| Formula | Space group | Theory | Remark | Calculated energy band gap [eV] |
|---|---|---|---|---|
| Rb2CrNpS4 | P2/m | HSE06 | - | 0.42 |
| La6RhCl11 | C2/m | HSE06 | - | 1.30 |
| TlHgCrF6 | P312 | HSE06 | - | 3.97 |
| KCaTaS4 | P2_1/m | HSE06 | - | 3.31 |
| MgPt2Au | P4/mmm | r2SCAN | - | 0.00 |
| CsBaFe2Cl8 | C2/m | HSE06 | - | 0.00 |
| Rb5TlCl6 | C2/m | HSE06 | - | 5.56 |
| LaSc2Pd4Al | R-3m | r2SCAN | - | 0.00 |
| AuAsO4 | C2/c | HSE06 | - | 3.72 |
| SrCaSmBiO6 | P-1 | r2SCAN | 4f levels left out | 2.58 |
| PoSeS | P2_1/m | r2SCAN+rVV10 | - | 0.68 |
| C7H17NO2Si | P2_1 | HSE06 | - | 6.53 |